one-shot HSE06 on r²SCAN+rVV10 orbitals and geometries run on substrate-free HfO2 film 5 cation layers thick, cut parallel to the (211) plane of the antipolar Pbca crystal, 10.0 × 5.2 × 5.0 Å cell setting, -3% equibiaxial strain, adsorbate-free (remark: not checked against measurements; the k-mesh can miss a band edge) finished: ionisation energy (mean of both faces) = 8.05 eV, E_vac − E_CBM averaged over both faces = 2.51 eV, calculated bandgap (counting any surface states) = 5.55 eV
r²SCAN+rVV10 run on unsupported 4-cation-layer (111) slab cleaved from ferroelectric o-ZrO2 (Pca21), c-axis polarization, per 46 Å² cell: 1 extra OH⁻ on the positive side, 1 extra H⁺ on the negative side (remark: the same calculation in HSE06 missed its lab check; sensitive to the arrangement of H; the k-mesh can miss a band edge) finished: bulk-based ionization potential (IP) of the positive polar face = 6.87 eV, IP (bulk VBM, P⁻ surface) = 6.53 eV
one-shot HSE06 on r²SCAN+rVV10 orbitals and geometries run on a free-standing (111) film of 5 cation layers cut from polar orthorhombic (Pca21) Hf0.5Zr0.5O2, polar axis c, Hf and Zr in alternate planes, bare (remark: not checked against measurements; the k-mesh can miss a band edge) finished: ionisation potential at the positive polar surface = 6.05 eV, ionization energy of the negative polar surface = 7.95 eV, electron affinity χ of the positively poled surface = 2.03 eV, electron affinity of the negative polar surface = 3.93 eV, calculated bandgap (counting any surface states) = 4.02 eV